Simulation summary

crystal, space group, case, theory, nearest-neighbor Pd-As distance (charge state -2) [Å], magnitude of the Pd displacement from its lattice site for defect charge -2 [Å], nearest-neighbor Pd-As distance (charge state -3) [Å], magnitude of the Pd displacement from its lattice site for defect charge -3 [Å]
ordered In0.25Al0.75As, P-43m, "Pd-for-In substitution (PdIn), alloy with ordered site occupancies", HSE06, 2.47, 0.01, 2.45, 0.01